DFT results

## MgAu2Sn (P4/mmm)
DFT-PBEsol results
lowest optical phonon frequency at Γ (imaginary shown as negative): 28.14 cm⁻¹

## YScGe2 (Amm2)
hybrid DFT (HSE06) results
bulk elastic modulus: 91 GPa

## Cs2Sn2Br2Cl3I (Amm2)
DFT (LDA) results
average volume per atom: 35.0 Å³/atom

## BaMn2Bi2 (I4/mmm), 1.5 GPa
DFT (r2SCAN) results
remark: without LO-TO splitting
highest-frequency Γ mode without LO–TO splitting: 191 cm⁻¹

## Sc2Ru3Ni (R-3m)
hybrid DFT (HSE06) results
remark: doubtful: it includes the strain energy of another functional's geometry
enthalpy of formation: -0.45 eV/atom

## SrMo2Si2C (P4/mmm), sheared by +2.4% between the [100] and [001] axes
DFT (r2SCAN) results
remark: without LO-TO splitting
highest-frequency Γ mode without LO–TO splitting: 541 cm⁻¹

## GeHfO3 (R3m)
DFT-PBEsol results
C13: 84.72 GPa
C33: 128.0 GPa
C44: 44.31 GPa
Poisson's ratio from the Hill-averaged bulk and shear moduli: 0.332
longitudinal sound speed in the polycrystalline material: 5.179 km/s
S-wave velocity of the polycrystalline material: 2.598 km/s

## S (Cmcm)
r2SCAN+D3(BJ) results
remark: without LO-TO splitting
highest-frequency Γ mode without LO–TO splitting: 746 cm⁻¹
measured: S (orthorhombic (rhombic), Fddd): highest zone-centre phonon = 477 cm⁻¹ (100 K, Raman-active Ag internal mode, Raman scattering)